Simulation summary

[r2SCAN meta-GGA] rock-salt LaS in Fm3̄m, pressure: 1 GPa: density of states within about 0.2 eV of the Fermi level = 0.542 states/eV per atom, mean Fermi velocity = 7.365 10⁵ m/s, Drude plasma energy (mean over directions) = 5.887 eV, resistivity times mean free path, ρλ (mean over directions) = 11.19 10⁻¹⁶ Ω m²
[DFT (PBEsol)] β-LiAl in Fd-3m, +1% uniaxial strain along [110]: density of states within about 0.2 eV of the Fermi level = 0.179 states/eV per atom, mean Fermi velocity = 5.559 10⁵ m/s, energy relative to the unstrained cell = 0.333 meV/atom, uniaxial stress, positive in tension = 0.713 GPa
[r2SCAN meta-GGA] LaIrSi₃ in I4mm, -1% (001) biaxial strain: density of states within about 0.2 eV of the Fermi level = 0.296 states/eV per atom, energy relative to the unstrained cell = 2.678 meV/atom, mean in-plane stress, positive in tension = -2.412 GPa
[DFT (PBE)] Ag in Fm3̄m, under +1.5% shear between [110] and [001] (remark: doubtful): density of states within about 0.2 eV of the Fermi level = 0.262 states/eV per atom